First-principles data

According to Boltzmann equation in r2SCAN+U, Ba2 Mo1 O6 Zn1 [Fm-3m] (temperature: 300) has a κl,avg (300 K, phonon BTE, r2SCAN+U) of 4.29 W/(m·K), a minimum over directions of the lattice thermal conductivity κl at 300 K from Boltzmann transport using r2SCAN with a Hubbard U correction of 4.29 W/(m·K), a lattice thermal conductivity anisotropy κ_max/κ_min at 300 K (r2SCAN+U, BTE) of 1.00, a mean phonon Γ/ω at 300 K (r2SCAN+U BTE) of 2.63 % and a proportion of κ_lat due to intermode phonon tunnelling at 300 K (Boltzmann transport, r²SCAN+U) of 8.06 %.
At the Boltzmann equation in r2SCAN+U level, Ni5 O8 [P2/m] (temperature: 300) (remark: without scattering by spins) shows a κl,avg (300 K, phonon BTE, r2SCAN+U) of 26.86 W/(m·K), a r2SCAN+U phonon thermal conductivity at 300 K in the direction of poorest heat conduction of 4.69 W/(m·K) and a κ_lat anisotropy (most conductive over least conductive direction) at T = 300 K calculated with r2SCAN+U of 11.9.
At the Boltzmann equation in r2SCAN+U level, Al1 Cr4 Li1 O8 [F-43m] (temperature: 300) (remark: without scattering by spins) shows a κl,avg (300 K, phonon BTE, r2SCAN+U) of 54.42 W/(m·K), a r2SCAN+U phonon thermal conductivity at 300 K in the direction of poorest heat conduction of 54.4 W/(m·K) and a lattice thermal conductivity anisotropy κ_max/κ_min at 300 K (r2SCAN+U, BTE) of 1.00.
According to Boltzmann equation in r2SCAN+U, Mg1 Ni1 O2 [P4/mmm] (temperature: 300, grain: 20) (remark: without scattering by spins) has a κl,avg (300 K, phonon BTE, r2SCAN+U) of 45.35 W/(m·K), a minimum over directions of the lattice thermal conductivity κl at 300 K from Boltzmann transport using r2SCAN with a Hubbard U correction of 42.57 W/(m·K), a lattice thermal conductivity anisotropy κ_max/κ_min at 300 K (r2SCAN+U, BTE) of 1.10 and an orientationally averaged lattice contribution to the thermal conductivity for a crystallite size of 20 nm at 300 K (DFT+U, r2SCAN functional) of 11.4 W/(m·K).
According to Boltzmann equation in r2SCAN+U, Ba1 Cu2 O4 [Fmmm] (temperature: 300) has a κl,avg (300 K, phonon BTE, r2SCAN+U) of 13.49 W/(m·K), a r2SCAN+U phonon thermal conductivity at 300 K in the direction of poorest heat conduction of 4.23 W/(m·K), a κ_lat anisotropy (most conductive over least conductive direction) at T = 300 K calculated with r2SCAN+U of 7.2, a mean fractional phonon linewidth ⟨Γ/ω⟩ at T = 300 K from r²SCAN+U of 1.5 % and a proportion of κ_lat due to intermode phonon tunnelling at 300 K (Boltzmann transport, r²SCAN+U) of 2.00 %.
According to Boltzmann equation in r2SCAN+U, Mg4 Mn1 O5 [I4/m] (temperature: 300) (remark: without scattering by spins) has a κl,avg (300 K, phonon BTE, r2SCAN+U) of 19.27 W/(m·K), a r2SCAN+U phonon thermal conductivity at 300 K in the direction of poorest heat conduction of 18.8 W/(m·K) and a lattice thermal conductivity anisotropy κ_max/κ_min at 300 K (r2SCAN+U, BTE) of 1.04.
According to Boltzmann equation in r2SCAN+U, cuprite Cu2O (temperature: 300, grain: 50) has a κl,avg (300 K, phonon BTE, r2SCAN+U) of 2.96 W/(m·K), a minimum over directions of the lattice thermal conductivity κl at 300 K from Boltzmann transport using r2SCAN with a Hubbard U correction of 2.96 W/(m·K), a lattice thermal conductivity anisotropy κ_max/κ_min at 300 K (r2SCAN+U, BTE) of 1.00, a mean phonon Γ/ω at 300 K (r2SCAN+U BTE) of 4.95 %, a proportion of κ_lat due to intermode phonon tunnelling at 300 K (Boltzmann transport, r²SCAN+U) of 8.33 % and an orientationally averaged lattice contribution to the thermal conductivity for a crystallite size of 50 nm at 300 K (DFT+U, r2SCAN functional) of 2.6 W/(m·K). In experiments on Cu2O (Pn-3m), the thermal conductivity is 0.0558 W/(cm K), or 5.58 W/(m K) (299.6 K, 99.96% pure, large single crystal).
According to Boltzmann equation in r2SCAN+U+rVV10, α-V2O5 [Pmmn] (temperature: 300) has a κl,avg (300 K, phonon BTE, r2SCAN+U) of 7.04 W/(m·K), a minimum over directions of the lattice thermal conductivity κl at 300 K from Boltzmann transport using r2SCAN with a Hubbard U correction of 3.74 W/(m·K), a r2SCAN+U+vdW anisotropy of κ_lat at 300 K (max/min over directions) of 2.9, a mean relative phonon linewidth at 300 K (dispersion-corrected r2SCAN+U) of 2.3 % and a proportion of κ_lat due to intermode phonon tunnelling at 300 K (Boltzmann transport, r²SCAN+U) of 5.00 %. When it is measured, the thermal conductivity is 4.4 W/(m K) (298 K).
At the Boltzmann equation in r2SCAN+U level, O8 Sn1 Ti3 [P-4m2] (temperature: 300) shows a κl,avg (300 K, phonon BTE, r2SCAN+U) of 9.11 W/(m·K), a r2SCAN+U phonon thermal conductivity at 300 K in the direction of poorest heat conduction of 5.10 W/(m·K), a κ_lat anisotropy (most conductive over least conductive direction) at T = 300 K calculated with r2SCAN+U of 2.2, a mean fractional phonon linewidth ⟨Γ/ω⟩ at T = 300 K from r²SCAN+U of 3.0 % and a proportion of κ_lat due to intermode phonon tunnelling at 300 K (Boltzmann transport, r²SCAN+U) of 6.87 %.
At the Boltzmann equation in r2SCAN+U level, Co1 K1 Ni2 O6 [C2/m] (temperature: 300) shows a κl,avg (300 K, phonon BTE, r2SCAN+U) of 36.36 W/(m·K), a r2SCAN+U phonon thermal conductivity at 300 K in the direction of poorest heat conduction of 2.06 W/(m·K), a κ_lat anisotropy (most conductive over least conductive direction) at T = 300 K calculated with r2SCAN+U of 27.4, a mean fractional phonon linewidth ⟨Γ/ω⟩ at T = 300 K from r²SCAN+U of 0.7 % and a proportion of κ_lat due to intermode phonon tunnelling at 300 K (Boltzmann transport, r²SCAN+U) of 1.66 %.
According to Boltzmann equation in r2SCAN+U, layered LiCrO2 [R-3m] (temperature: 300, grain: 20) (remark: without scattering by spins) has a κl,avg (300 K, phonon BTE, r2SCAN+U) of 15.23 W/(m·K), a minimum over directions of the lattice thermal conductivity κl at 300 K from Boltzmann transport using r2SCAN with a Hubbard U correction of 5.27 W/(m·K), a lattice thermal conductivity anisotropy κ_max/κ_min at 300 K (r2SCAN+U, BTE) of 3.84 and an orientationally averaged lattice contribution to the thermal conductivity for a crystallite size of 20 nm at 300 K (DFT+U, r2SCAN functional) of 8.1 W/(m·K).
At the Boltzmann equation in r2SCAN+U level, Al1 O6 Sb1 Ti1 [P42nm] (temperature: 300) shows a κl,avg (300 K, phonon BTE, r2SCAN+U) of 17.11 W/(m·K), a minimum over directions of the lattice thermal conductivity κl at 300 K from Boltzmann transport using r2SCAN with a Hubbard U correction of 16.44 W/(m·K), a lattice thermal conductivity anisotropy κ_max/κ_min at 300 K (r2SCAN+U, BTE) of 1.12, a mean phonon Γ/ω at 300 K (r2SCAN+U BTE) of 1.19 % and a proportion of κ_lat due to intermode phonon tunnelling at 300 K (Boltzmann transport, r²SCAN+U) of 2.91 %.
According to Boltzmann equation in r2SCAN+U, Cu2MgTiO4 [C2/m] (temperature: 300) has a κl,avg (300 K, phonon BTE, r2SCAN+U) of 8.99 W/(m·K), a minimum over directions of the lattice thermal conductivity κl at 300 K from Boltzmann transport using r2SCAN with a Hubbard U correction of 6.17 W/(m·K), a lattice thermal conductivity anisotropy κ_max/κ_min at 300 K (r2SCAN+U, BTE) of 2.04, a mean phonon Γ/ω at 300 K (r2SCAN+U BTE) of 5.11 % and a proportion of κ_lat due to intermode phonon tunnelling at 300 K (Boltzmann transport, r²SCAN+U) of 5.49 %.
According to Boltzmann equation in r2SCAN+U, Ni3 O8 Se2 Zn1 [R-3m] (temperature: 300) (remark: without scattering by spins) has a κl,avg (300 K, phonon BTE, r2SCAN+U) of 7.41 W/(m·K), a r2SCAN+U phonon thermal conductivity at 300 K in the direction of poorest heat conduction of 5.69 W/(m·K) and a κ_lat anisotropy (most conductive over least conductive direction) at T = 300 K calculated with r2SCAN+U of 1.5.
At the Boltzmann equation in r2SCAN+U level, Hg2 Ni3 O8 Sb1 [P43212] (temperature: 300) (remark: without scattering by spins) shows a κl,avg (300 K, phonon BTE, r2SCAN+U) of 1.87 W/(m·K), a minimum over directions of the lattice thermal conductivity κl at 300 K from Boltzmann transport using r2SCAN with a Hubbard U correction of 1.80 W/(m·K) and a lattice thermal conductivity anisotropy κ_max/κ_min at 300 K (r2SCAN+U, BTE) of 1.12.
At the Boltzmann equation in r2SCAN+U level, Mo1 O4 P1 [Cmcm] (temperature: 300) (remark: without scattering by spins) shows a κl,avg (300 K, phonon BTE, r2SCAN+U) of 25.47 W/(m·K), a r2SCAN+U phonon thermal conductivity at 300 K in the direction of poorest heat conduction of 19.5 W/(m·K) and a lattice thermal conductivity anisotropy κ_max/κ_min at 300 K (r2SCAN+U, BTE) of 1.63.